an In₂AlAs₃(010) slab [Imm2] (12.6 Å thick film) was studied in HSE06@PBE, where its calculated smallest direct gap equals 1.500 eV.
a Sc₄BBrCl₄(010) slab [C2/m] (7.1 Å thick film) was studied in HSEsol (remark: doubtful), where its calculated smallest direct gap equals 0.355 eV.
Experimentally, bulk SnS (α, orthorhombic) has a smallest direct gap of 1.3 eV. Within MVS, a SnS(001) slab [P4/nmm] (11.5 Å thick film) is found to have a calculated smallest direct gap of 1.392 eV.
Within r²SCAN+rVV10, ZrSSe [P2/m] is found to have a calculated smallest direct gap of 0.971 eV.